Computed values

crystal  space group  case  method  remark  result
c-Si  -  Zn–Li defect pair (Zn_Si–Liᵢ), in its lowest form at each charge  HSE06  -  relaxation volume (charge 0) 8.3 Å³; slope of the formation energy with tensile biaxial strain in the (001) plane (charge 0, minimum over orientations) -71 meV/%; slope of the formation energy with tensile biaxial strain in the (001) plane (charge 0, maximum over orientations) -60 meV/%; slope of the formation energy with tensile strain under uniaxial stress along [110] (charge 0, minimum over orientations) -59 meV/%; slope of the formation energy with tensile strain under uniaxial stress along [110] (charge 0, maximum over orientations) 3 meV/%
4H-SiC  -  H interstitial (Hᵢ), in the lowest form on its migration path  HSE06  a rival form or path lies close; not checked against measurements  relaxation volume (charge +1, Fermi level at the valence band top) 1.9 Å³; relaxation volume (charge +1, Fermi level at the conduction band bottom) 2.2 Å³
zinc-blende SiGe  F-43m  P on Ge's site next to a vacancy of Si, an ordered alloy, in its lowest form at each charge  HSE06  not checked against measurements  relaxation volume (charge +1, Fermi level at the valence band top) -13.7 Å³; relaxation volume (charge +1, Fermi level at the conduction band bottom) -16.5 Å³; slope of the formation energy with tensile biaxial strain in the (001) plane (charge +1, Fermi level at the valence band top, minimum over orientations) 89 meV/%; slope of the formation energy with tensile biaxial strain in the (001) plane (charge +1, Fermi level at the valence band top, maximum over orientations) 105 meV/%; slope of the formation energy with tensile strain under uniaxial stress along [110] (charge +1, Fermi level at the valence band top, minimum over orientations) -21 meV/%; slope of the formation energy with tensile strain under uniaxial stress along [110] (charge +1, Fermi level at the valence band top, maximum over orientations) 119 meV/%
wurtzite GaN  P63mc  Mg on Ga's site next to O on N's site, in its lowest form at each charge  HSE06  not checked against measurements  relaxation volume (charge 0) 2.4 Å³; slope of the formation energy with tensile biaxial strain in the (001) plane (charge 0) -59 meV/%; slope of the formation energy with tensile strain under uniaxial stress along [100] (charge 0, minimum over orientations) -21 meV/%; slope of the formation energy with tensile strain under uniaxial stress along [100] (charge 0, maximum over orientations) -19 meV/%
m-HfO₂  -  Hf-site Ta (TaHf), in its lowest form at each charge  HSE06  not checked against measurements  relaxation volume (charge +1, Fermi level at the valence band top) -3.7 Å³; relaxation volume (charge +1, Fermi level at the conduction band bottom) -3.7 Å³; slope of the formation energy with tensile biaxial strain in the (001) plane (charge +1, Fermi level at the valence band top) 101 meV/%; slope of the formation energy with tensile strain under uniaxial stress along [100] (charge +1, Fermi level at the valence band top) 59 meV/%
InGaZnO₄  P2/m  O-site N (NO), with its cations ordered, in its lowest form at each charge  r²SCAN  not checked against measurements  relaxation volume (charge -1, Fermi level at the valence band top) 0.7 Å³; relaxation volume (charge -1, Fermi level at the conduction band bottom) -2.4 Å³; slope of the formation energy with tensile biaxial strain in the (001) plane (charge -1, Fermi level at the valence band top) -63 meV/%; slope of the formation energy with tensile strain under uniaxial stress along [100] (charge -1, Fermi level at the valence band top) -16 meV/%
ordered Hf₀.₅Zr₀.₅O₂  Pc  Al–C defect pair (AlZr–CO), an ordered alloy, in its lowest form at each charge  HSE06  the pair may not be bound; not checked against measurements  relaxation volume (charge -3, Fermi level at the valence band top) 7.4 Å³; relaxation volume (charge -3, Fermi level at the conduction band bottom) 2.2 Å³; slope of the formation energy with tensile biaxial strain in the (001) plane (charge -3, Fermi level at the valence band top) -72 meV/%; slope of the formation energy with tensile strain under uniaxial stress along [100] (charge -3, Fermi level at the valence band top) 43 meV/%
monoclinic ZrO₂  P2₁/c  Ga interstitial (Gaᵢ), in the lowest form on its migration path  HSE06  a rival form or path lies close; not checked against measurements  relaxation volume (charge +1, Fermi level at the valence band top) 12.1 Å³; relaxation volume (charge +1, Fermi level at the conduction band bottom) 11.6 Å³
α-MoSi₂  I4/mmm  Mo-site Cd (CdMo)  r²SCAN  not checked against measurements  relaxation volume 9.5 Å³; slope of the formation energy with tensile biaxial strain in the (001) plane -267 meV/%; slope of the formation energy with tensile strain under uniaxial stress along [100] -102 meV/%
low quartz (SiO₂)  -  Si-site Al (AlSi), in its lowest form at each charge  HSEsol  not checked against measurements  relaxation volume (charge -1, Fermi level at the valence band top) 10.5 Å³; relaxation volume (charge -1, Fermi level at the conduction band bottom) -6.2 Å³; slope of the formation energy with tensile biaxial strain in the (001) plane (charge -1, Fermi level at the valence band top) -44 meV/%; slope of the formation energy with tensile strain under uniaxial stress along [100] (charge -1, Fermi level at the valence band top, minimum over orientations) -27 meV/%; slope of the formation energy with tensile strain under uniaxial stress along [100] (charge -1, Fermi level at the valence band top, maximum over orientations) -4 meV/%
β-Si₃N₄  -  Rh interstitial (Rhᵢ), in its lowest form at each charge  DD-r2SCAN  not checked against measurements  relaxation volume (charge +1, Fermi level at the valence band top) 3.1 Å³; relaxation volume (charge +1, Fermi level at the conduction band bottom) 5.3 Å³
Al₃Li  Pm-3m  Al monovacancy (VAl)  r²SCAN  -  relaxation volume (108-site supercell) -2.8 Å³